Calculated properties

[r²SCAN+rVV10] InCaBaN (#63): ratio of absorption cross-section to particle volume for a small sphere suspended in water at wavelengths of 400 to 700 nm = 18 μm²/μm³, ratio of absorption cross-section to particle volume for a small sphere suspended in water at wavelengths of 700 to 1350 nm = 9.6 μm²/μm³
[r²SCAN+rVV10] LiUSnS4 (Imma): net spin moment = 0.24 μ_B/atom